DFT results

r²SCAN run on rhombohedral Tl2MnS6 (R-3) finished: FM stabilisation energy against the most favourable competing order = -71 meV per magnetic atom
r²SCAN run on hexagonal Ni2MnS3 (P63/mcm) finished: FM stabilisation energy against the most favourable competing order = -132 meV per magnetic atom
r²SCAN+U run on cubic HeFe2F6 (Fm-3m) finished: FM stabilisation energy against the most favourable competing order = -172.6 meV per magnetic atom
r²SCAN+U run on Li2NiFe3F12 (P2) finished: FM stabilisation energy against the most favourable competing order = -24 meV per magnetic atom
r²SCAN+U run on MnTcO3 (R-3) finished: FM stabilisation energy against the most favourable competing order = -173.7 meV per magnetic atom
r²SCAN run on UCo2P2 (I4/mmm) finished: FM stabilisation energy against the most favourable competing order = -28 meV per magnetic atom
r²SCAN+U run on tetragonal CrOsO4 (I41md) finished: FM stabilisation energy against the most favourable competing order = -54 meV per magnetic atom
r²SCAN+U run on tetragonal Mn2O(SO4) (I41/amd) finished: FM stabilisation energy against the most favourable competing order = -64 meV per magnetic atom
r²SCAN+rVV10 run on rhombohedral FeRhO3 (R-3) finished: FM stabilisation energy against the most favourable competing order = -153 meV per magnetic atom
r²SCAN+U run on monoclinic V5F12 (P2) finished: FM stabilisation energy against the most favourable competing order = -25 meV per magnetic atom
GGA-PBE run on Rh2VGe (I4/mmm) finished: FM stabilisation energy against the most favourable competing order = 11 meV per magnetic atom
r²SCAN+U run on Fe2SiO6 (P312) finished: FM stabilisation energy against the most favourable competing order = -33.3 meV per magnetic atom